Task: estimate the PBEsol on HSE06 geometries result for a F–Mg defect pair (F_{i}–Mg_{Ga}) in wurtzite gallium mononitride (P63mc, hexagonal) (charge -1, spin 1/2, about Cs symmetry).
Answer: sum of F atomic spin populations 0.09 electrons, sum of Ga atomic spin populations 0.01 electrons, sum of Mg atomic spin populations 0.00 electrons and sum of N atomic spin populations 0.90 electrons

Task: estimate the PBEsol on HSE06 geometries result for F on O's site next to F on O's site in HfZrO4 (Pc) (polar orthorhombic phase, Hf and Zr in alternate (001) planes, charge +1, spin 1/2, on the O site with 1 Hf and 2 Zr at a mean 2.11 Å and the O site with 2 Hf and 1 Zr at a mean 2.11 Å, about C1 symmetry) (remark: this charge is never the stable one).
Answer: sum of F atomic spin populations 0.03 electrons, sum of Hf atomic spin populations 0.13 electrons, sum of O atomic spin populations 0.28 electrons and sum of Zr atomic spin populations 0.56 electrons

Task: estimate the PBEsol on HSE06 geometries result for F on O's site next to Hf on Ge's site in alpha-quartz GeO2 (P3121) (charge 0, spin 1/2, about C1 symmetry) (remark: this charge is never the stable one).
Answer: sum of F atomic spin populations 0.11 electrons, sum of Ge atomic spin populations 0.43 electrons, sum of Hf atomic spin populations 0.05 electrons and sum of O atomic spin populations 0.41 electrons